Calculated properties

| Crystal | Method | Shortest C–Ir bond length between adsorbate and surface [Å] | Longest C–C bond in the adsorbed species [Å] |
|---|---|---|---|
| cyclo[C(CH3)CH2CH2CH2CH] surface species on iridium (111) | rev-vdW-DF2 | 2.15 | 1.55 |